Computed values

Calculations on the reaction As4(g) → As4* (adsorption of a growth species) on bare InAs(110) (lateral cell area of 1.57 nm²) with r2SCAN+rVV10 (remark: not checked against measurements) yield an energy of the adsorbed system relative to the separated surface and adsorbate of -0.80 eV. Calculations on atomic C on the Si/Ti-terminated Ti5Si3(0001) surface (2.1 C atoms/nm², most stable site) with rev-vdW-DF2 (remark: this method missed its lab check on pure metals) yield a reaction energy ΔE for CH4(g) + * → C* + 2 H2(g) (negative if exothermic) of 0.83 eV. Calculations on the reaction InCH3(g) → InCH3* (adsorption of a growth species) on GaN(000-1):H (three out of four top-layer atoms carry H, 1.05 nm² simulation cell) with ωB97M-V//r2SCAN+rVV10 (remark: not checked against measurements) yield an energy of the adsorbed system relative to the separated surface and adsorbate of -1.23 eV. Calculations on Si adsorbed on Al/Ru-terminated RuAl(110) (1.3 Si/nm², most stable site) with BEEF-vdW on rescaled rev-vdW-DF2 geometries (remark: the same calculation in rev-vdW-DF2 missed its lab check on pure metals) yield an energy of Si(s) → adsorbed Si, negative if exothermic of -0.98 eV. With rev-vdW-DF2 on r2SCAN+rVV10 geometries, we obtain for an individual NO molecule on an unsupported graphene monolayer containing a single-ring six-vacancy cluster with 6 O_C substitutions on its rim (remark: r2SCAN+rVV10 missed its lab check on the few such cases measured) an adsorption energy (in its physisorption well on the way in, negative if bound) of -0.193 eV and an adsorption energy (in its physisorption well on the way out, negative if bound) of -0.101 eV. With r2SCAN+rVV10, we obtain for one Ne atom on free-standing monolayer 1H-MoS2 with two S vacancies, one in each face and as close as they can be (remark: r2SCAN+rVV10 missed its lab check on the few such cases measured) a physisorption energy E_phys (negative if exothermic) of -0.085 eV. Calculations on an adsorbed S atom on the Cu(100) surface (1.7 S/nm², most stable site) with r2SCAN+rVV10 on rescaled rev-vdW-DF2 geometries (remark: the same calculation in rev-vdW-DF2 missed its lab check on pure metals) yield a S adsorption energy E_ads referenced to gas-phase H2S minus H2 (negative values are exothermic) of -2.05 eV. With r2SCAN+rVV10 on rescaled rev-vdW-DF2 geometries, we obtain for atomic H on the Si/Ti-terminated TiSi(210) surface (axes b < c < a, 1.0 H atoms/nm², most stable site) (remark: the same calculation in rev-vdW-DF2 missed its lab check on pure metals) an E_ad of H with μ_H = ½ E(H2) (gas-phase molecule, E_ad < 0 exothermic) of -0.27 eV. With HSE06-D3(BJ) on r2SCAN+rVV10 geometries, we obtain for one H2 molecule on free-standing monolayer 1H-WS2 with a vacancy of one W and three of its S neighbours (cut from the upper face) (remark: r2SCAN+rVV10 missed its lab check on the few such cases measured; the defect has reconstructed, with an atom moved to another site; the molecule can also react with the sheet) an energy of the upper-side physisorbed state relative to the separated gas and sheet, negative if bound of -0.099 eV. Calculations on the reaction GaCH3(g) → GaCH3* (adsorption of a growth species) on bare AlSb(110) (lateral cell area of 1.61 nm²) with rev-vdW-DF2//r2SCAN+rVV10 (remark: not checked against measurements) yield an energy of the adsorbed system relative to the separated surface and adsorbate of -1.57 eV.